DFT results

compound, system, theory, largest lasting magnetic moment of any d shell in the paramagnetic regime [Bohr magnetons], maximum short-time (τ = 0) d-shell moment [Bohr magnetons]
L21 AlCo2Nb, "Si incorporated on the Al sublattice, site fraction 1/8", PBEsol+DMFT, 0.567, 1.708